Computed values

Formula; Space group; Case; Functional; Result
monoclinic Ga4PAsSb2; Pm; [100] axis strained uniaxially by +1.2%; GGA-PBEsol; "energy difference ΔE with respect to the unstrained lattice 0.760 meV atom⁻¹; uniaxial stress (+ tensile, − compressive) 0.771 GPa"
CuAu-I-type GaAs0.5Sb0.5; -; [001] axis strained uniaxially by +3%; MACE-MPA-0 (machine-learned potential); "energy difference ΔE with respect to the unstrained lattice 3.611 meV atom⁻¹; uniaxial stress (+ tensile, − compressive) 1.480 GPa"
tetragonal ordered Mg0.5Zn0.5F2; P-42_1m; +1% biaxial strain parallel to (001); PET-OMat-S (machine-learned potential); "energy difference ΔE with respect to the unstrained lattice 1.034 meV atom⁻¹; average in-plane stress (σ_xx + σ_yy)/2 (tensile > 0) 1.385 GPa"
In8P7As; Fmm2; -1% biaxial strain in the (001) plane; GFN1-xTB (tight binding); "energy difference ΔE with respect to the unstrained lattice 1.234 meV atom⁻¹; average in-plane stress (σ_xx + σ_yy)/2 (tensile > 0) -0.747 GPa"
MgZn3O4; P3m1; +2% biaxial strain in the (0001) plane; rigid-ion Morse (force field); "energy difference ΔE with respect to the unstrained lattice 4.279 meV atom⁻¹; average in-plane stress (σ_xx + σ_yy)/2 (tensile > 0) 2.647 GPa"
monoclinic AlInCu2O4; C2/m; +0.5% biaxial strain parallel to (001); r²SCAN; "energy difference ΔE with respect to the unstrained lattice 0.570 meV atom⁻¹; average in-plane stress (σ_xx + σ_yy)/2 (tensile > 0) 1.550 GPa"
33R-SiC; -; [1-100] axis strained uniaxially by -1%; EDIP (force field); "energy difference ΔE with respect to the unstrained lattice 1.260 meV atom⁻¹; uniaxial stress (+ tensile, − compressive) -3.894 GPa"
rhombohedral Bi4Te2Se; R-3m; [1-100] axis strained uniaxially by +0.8%; GFN1-xTB (tight binding); "energy difference ΔE with respect to the unstrained lattice 0.121 meV atom⁻¹; uniaxial stress (+ tensile, − compressive) 0.195 GPa"